Computed values

Sb₂Te (0001)/WSe₂ (0001) junction by r2SCAN+rVV10 (remark: this method failed a lab check: work of separation) => work of separation 0.276 J/m²
Ir (100)/VP (101̄0) junction by r2SCAN+rVV10 => work of separation 4.77 J/m², shortest distance across 2.28 Å, contact potential 0.809 eV
Pd₃Sn (110)/V₃Sn (110) junction by r2SCAN+rVV10 => work of separation 4.86 J/m², shortest distance across 2.46 Å, contact potential 0.495 eV
Sc(0001) on Ta2C(01−11) (anti-CdI2 structure) by r2SCAN+rVV10 => work of separation 3.62 J/m², work of adhesion (at most twice the metal's surface energy) 3.00 J/m², contact angle 0 degrees, spacing 2.32 Å
TiN (001) deposited on tungsten carbide-type MoC (101̄1) by r2SCAN+rVV10 => work of separation 2.31 J/m², work of adhesion (at most twice the metal's surface energy) 2.31 J/m², contact angle 72.8 degrees, spacing 2.20 Å
Mo (110) deposited on wurtzite-type ZnO (101̄0) by r2SCAN+rVV10 (remark: this method failed a lab check: a work of adhesion's change between two substrates) => work of separation 2.30 J/m², work of adhesion (at most twice the metal's surface energy) 2.30 J/m², contact angle 109 degrees
P63/mmc Ti(0001) on Pm-3m CuAu3(111) by r2SCAN+rVV10 => work of separation 4.35 J/m², shortest distance across 2.76 Å, contact potential -0.303 eV
NaF (100)/polar orthorhombic ZrO₂ (100) junction by r2SCAN+rVV10 => work of separation 0.813 J/m², shortest distance across 2.17 Å, interface dipole -2.73 eV
P63/mmc Hf(10-10) on Fm-3m Cu(100) by r2SCAN+rVV10 => work of separation 3.68 J/m², shortest distance across 2.54 Å, contact potential -0.666 eV
P-3m1 SnS2(0001) on P-6m2 InSe(0001) by r2SCAN+rVV10 => work of separation 0.219 J/m², shortest distance across 3.56 Å, interface dipole -0.0329 eV
PtGe (001)/Cu₂ZnSiTe₄ (001) junction by r2SCAN+rVV10 (remark: this method failed a lab check: work of separation) => work of separation 0.867 J/m²
Sn (101)/RuB₂ (100) junction, fit 4 by r2SCAN+rVV10 => work of separation 1.96 J/m², shortest distance across 2.33 Å, contact potential -0.647 eV
TiS₂ (0001)/KMnF₃ (111) junction by r2SCAN+rVV10 => work of separation 0.356 J/m², shortest distance across 2.62 Å, interface dipole 0.300 eV
LaTe (100)/hexagonal Co (0001) junction by r2SCAN+rVV10 => work of separation 1.83 J/m², shortest distance across 2.63 Å, contact potential -1.99 eV
TiRu (110)/SiGe (110) junction by r2SCAN+rVV10 (remark: this method failed a lab check: work of separation) => work of separation 3.63 J/m²
AuZn (100)/Rb₂TeCl₆ (100) junction by r2SCAN+rVV10 (remark: this method failed a lab check: work of separation) => work of separation 0.310 J/m²